DFT results

When the point defect Au$_{\mathrm{Ga}}$ in wurtzite GaN (charge 0, spin 1, about Cs symmetry, nucleus: Ga with 4 N at 1.93 to 1.96 Å, 3.12 Å from the atom with the most spin, mean of 2 alike) is calculated with hybrid DFT (HSE06) (remark: the ground state is unsure; rough, as it's sensitive to the k-mesh; the isotropic part lacks core polarization), the smallest-magnitude principal value of the ⁶⁹Ga hyperfine tensor is -5.87 MHz, the middle principal value of A(⁶⁹Ga) by magnitude is -9.18 MHz and the ⁶⁹Ga A-tensor eigenvalue of largest magnitude is -9.71 MHz.

We ran hybrid DFT (HSE06) on the N$_{\mathrm{O}}$-N$_{\mathrm{O}}$ associate in InGaZnO$_4$ [P2/m] (Ga and Zn ordered in rows, charge -1, spin 1/2, on the O site with 2 Ga and 2 Zn at a mean 2.03 Å and the O site with 2 Ga and 2 Zn at a mean 2.03 Å, about C1 symmetry, nucleus: Ga with 2 N at 1.87 to 1.94 Å and 2 O at 1.90 to 1.98 Å, 1.94 Å from the atom with the most spin) (remark: the isotropic part lacks core polarization) and found that its smallest-magnitude principal value of the ⁶⁹Ga hyperfine tensor is -94.6 MHz, its middle principal value of A(⁶⁹Ga) by magnitude is -97.7 MHz and its ⁶⁹Ga A-tensor eigenvalue of largest magnitude is -101 MHz.

We ran hybrid DFT (HSE06) on Si on As's site next to a vacancy of As in zinc-blende GaAs [F-43m] (charge +1, spin 1/2, about Cs symmetry, nucleus: Ga with 4 As at 2.45 to 2.47 Å, 4.02 Å from the atom with the most spin, mean of 2 alike) (remark: this charge is never the stable one; the isotropic part lacks core polarization) and found that its smallest-magnitude principal value of the ⁶⁹Ga hyperfine tensor is 48.8 MHz, its middle principal value of A(⁶⁹Ga) by magnitude is 49.9 MHz and its ⁶⁹Ga A-tensor eigenvalue of largest magnitude is 61.8 MHz.

We ran hybrid DFT (HSE06) on the Ti$_{\mathrm{Ga}}$-Li$_{\mathrm{Ga}}$ associate in beta-Ga$_2$O$_3$ [C2/m] (charge 0, spin 1/2, on the Ga site with 4 O at a mean 1.84 Å and the Ga site with 6 O at a mean 2.00 Å, about C1 symmetry, nucleus: Ga with 4 O at 1.83 to 1.86 Å, 3.31 Å from the atom with the most spin) (remark: the isotropic part lacks core polarization) and found that its smallest-magnitude principal value of the ⁶⁹Ga hyperfine tensor is -14.4 MHz, its middle principal value of A(⁶⁹Ga) by magnitude is -15.8 MHz and its ⁶⁹Ga A-tensor eigenvalue of largest magnitude is -16.1 MHz.